First-principles data

According to LDA, Ta3NbO10 (Pm, #6) (+1.6% biaxial strain in the (001) plane) has an electron band mass of 0.58 m_e.